## Ag₄₅Bi₃₀As₂ in No. 2
a learned potential, on a structure that the potential relaxed and DFT didn't results
MLIP-relaxed volume (no DFT relaxation): 23.61 Å^3/atom
MLIP formation energy (MLIP-relaxed structure, no DFT relaxation): 0.031 eV per atom
MLIP energy above competing phases (MLIP-relaxed structure, no DFT relaxation): 31 meV atom⁻¹

## AlSbO4 in P-421m, (101) surface
DFT-r2SCAN results
specific surface energy: 1.5 J m-2

## SrCa₃CdO₅ in No. 160
DFT-r2SCAN results
enthalpy of formation: -2.8 eV per atom

## MnRu₃Ga₄ in No. 229
DFT-r2SCAN results
atomic volume: 14 Å^3/atom

## Li2Mg2Hf3N6 in R-3m
DFT-r2SCAN results
ρ_calc: 8.14 g/cm3
formation energy ΔE_cp relative to the most competing phases: 11 meV atom⁻¹
cohesive energy (E_coh): 5.73 eV per atom

## RhCuAl₂ in No. 67
DFT-r2SCAN results
enthalpy of formation: -0.8 eV per atom

## Ti₆Al₄N₃ in No. 166
DFT-r2SCAN results
ρ_calc: 4.17 g/cm3
formation energy ΔE_cp relative to the most competing phases: 39 meV atom⁻¹
cohesive energy (E_coh): 5.54 eV per atom
total density of states (TDOS) at E_F: 0.42 per eV per atom

## Zr5RuSb3 in P63/mcm
DFT-r2SCAN results
atomic volume: 21 Å^3/atom

## MgNi₂₁In₆N₇(101̄1) surface in No. 148, non-spin-polarized
DFT-r2SCAN results
specific surface energy: 1.6 J m-2

## MgCdSn₂As₄(101) surface in No. 82
DFT-r2SCAN results
remark: may be polar
specific surface energy: 0.7 J m-2

## Sc₂Nb₂AlC₂Cl in No. 194
DFT-r2SCAN results
magnetization M: 0.0 μB per atom

## Ru₃Nb₅O₁₆(100) surface in No. 113
DFT-r2SCAN results
specific surface energy: 1.3 J m-2

## Ta₂ZnN(0001) surface in No. 164
DFT-r2SCAN results
specific surface energy: 1.2 J m-2

## Zr₂AgH₃ in No. 129
DFT-r2SCAN results
shear modulus: 33 GPa
elastic modulus: 91 GPa

## KPdAs2 in P2/m, interstitial H
r2SCAN+rVV10 results
binding energy for single-H insertion: -0.46 eV
volume occupied by a single inserted H atom: 6.9 Å^3
change in total magnetization of the cell upon insertion of one H atom: 0.00 μB

## Ba₃AlO₃NHF(010) surface in No. 62
band alignment in G0W0 (on r2SCAN's bands) results
remark: about 0.7 eV more on a face of like energy
G0W0 ionization potential of the most stable surface: 3.49 eV
electron affinity from one-shot GW: -2.13 eV

## ThNi₃(011̄8) surface in No. 166, non-spin-polarized
r2SCAN+rVV10 results
specific surface energy: 2.0 J m-2

## CsCl-type LiPd in No. 221
DFT-r2SCAN results
ρ_calc: 7.26 g/cm3
formation energy ΔE_cp relative to the most competing phases: 23 meV atom⁻¹
cohesive energy (E_coh): 3.23 eV per atom
total density of states (TDOS) at E_F: 0.28 per eV per atom

## Ti₇In₂B₁₂ in No. 166
DFT-r2SCAN results
elongation of the equilibrium crystal habit: 1
particle flatness (Wulff model): 8.44
proportion of the equilibrium particle surface occupied by the dominant facet type: 80 %
average surface energy of the equilibrium crystal shape: 0.88 J m-2
sphericity of the equilibrium crystal shape: 0.49

## K₂TaNiAs₂ in No. 115, scheme: MBD-FI, parts: layers
HSE06+TS (on r2SCAN+rVV10's structures) results
remark: unreliable with an alkali metal
HSE06 exfoliation energy E_exf with TS dispersion correction: 75.1 meV/Å^2

## Hg₃CdIn₃Ga₃Sn₄P₁₄ in No. 5
DD-r2SCANH with spin-orbit coupling results
calculated electronic band gap: 1.2 eV

## Cs3BiO in Cm, (310) surface
r2SCAN+rVV10 results
specific surface energy: 0.3 J m-2

## Mn₄Ir₇Si₆ in No. 229
DFT-r2SCAN results
ρ_calc: 11.79 g/cm3
cohesive energy (E_coh): 5.93 eV per atom
total density of states (TDOS) at E_F: 0.452 per eV per atom

## Sc₂NbGaC₂ in No. 194, He interstitial (Heᵢ)
DFT-r2SCAN results
binding energy for single-He insertion: -1.04 eV
volume occupied by a single inserted He atom: 5.8 Å^3
change in total magnetization of the cell upon insertion of one He atom: 0.00 μB